TiB₄ (space group Immm) / r2SCAN, from the optical spectrum / intraband plasma energy ħω_p 4.28 eV
TiO2 (space group C2/m) / DFT (r2SCAN) / ΔHf -3.30 eV atom⁻¹; vs experiment: TiO2 (rutile, P42/mnm): formation enthalpy -945 kJ/mol (298.15 K)
Li₂MgBi (space group Fm3̄m) / r2SCAN+rVV10 / plasma frequency ωp along a 6.02 eV / ωp (E ∥ b) 6.02 eV / c-axis plasma frequency 6.02 eV / free-carrier plasma frequency along the direction where it is highest 6.02 eV
RbScS₂ (space group R3̄m), (101̄7) surface plane / DFT (r2SCAN) / surface energy σ 0.42 J/m^2
BiCu₄Ti₂TaO₁₂ (space group P1) / r2SCAN+U / K0 176 GPa
Zr₂TiO₃ (space group P6̄2m) / DFT (r2SCAN) / K0 220 GPa
Pb₂ScSbO₆ (space group Pa3̄) / Meep, on r2SCAN with the gap of HSE06 / wire grid polariser extinction ratio (ER) at 193 nm 36.1 dB / WGP transmittance T at λ = 193 nm 21 %
Ba₄ZrO₆ (space group R3̄c) / DFT (r2SCAN) / aa component of the lattice thermal conductivity tensor at 300 K (BTE with r2SCAN force constants) 1.76 W/m·K / κL along b at 300 K (r2SCAN, phonon BTE) 1.76 W/m·K / κL,c(300 K) from DFT (r2SCAN) + phonon BTE 2.69 W/m·K / phonon mean free path at 50% cumulative lattice thermal conductivity at 300 K (BTE, r2SCAN) 12.2 nm / direction-averaged phonon thermal conductivity of the isotopically pure crystal at 300 K from the Boltzmann transport equation with r2SCAN 2.07 W/m·K / τ_4ph⁻¹/τ_tot⁻¹ for heat-carrying modes (r2SCAN-BTE, T = 300 K) 10.0 %
NbOCl₂ (space group C2) / DD-r2SCANH with spin-orbit coupling / calculated electronic band gap 2.49 eV
Cs₂Te₃ (space group Cmc2₁) / r2SCAN+rVV10 / mass density 4.83 g/cm3 / decomposition energy (negative if stable) -15 meV per atom / atomisation energy per atom 2.74 eV atom⁻¹
Th3P4-type Ti₃N₄, carriers: holes / a thermal average over PBEsol's bands (fitted to HSE06's, with spin-orbit coupling) / m*h,cond (HSE06 bands) 2.219 m_e
PtIr₂TeSe₅ (space group Pnma) / DFT (r2SCAN) / cell volume per atom 22.1 Å³/atom
TiAs₂Se₂ (space group R3̄m) / rev-vdW-DF2 / net spin moment 0.00 μB per atom
calcite-type GaBO3 (space group R-3c), temperature: 300 / DFT (r2SCAN) / lattice contribution to the thermal conductivity at 300 K, maximized over direction (Boltzmann equation, r2SCAN functional) 17.47 W/m·K / direction-averaged phonon thermal conductivity of the isotopically pure crystal at 300 K from the Boltzmann transport equation with r2SCAN 17.43 W/m·K / τ_4ph⁻¹/τ_tot⁻¹ for heat-carrying modes (r2SCAN-BTE, T = 300 K) 3.1 % / phonon mean free path at 50% cumulative lattice thermal conductivity at 300 K (BTE, r2SCAN) 38.7 nm / aa component of the lattice thermal conductivity tensor at 300 K (BTE with r2SCAN force constants) 16.91 W/m·K / κL along b at 300 K (r2SCAN, phonon BTE) 16.91 W/m·K
zinc-blende GaAs (space group F-43m), carriers: electrons, level: amset-hse06, length: 16, thickness: 5, oxide: 1, gates: 2, supply: 0.7, off: -8 / hybrid DFT (HSE06) / sub-threshold swing S of the n-type device 67 mV per decade / drain-induced barrier lowering (DIBL) of the n-channel transistor 45 mV/V / electron mobility μe in the channel direction 5850 cm2/V·s / POP scattering rate for electrons in the channel 3.7 per ps
NaFeS₂ (space group Pna2₁) / DFT (r2SCAN) / shear modulus G 11 GPa / Young's modulus E 29 GPa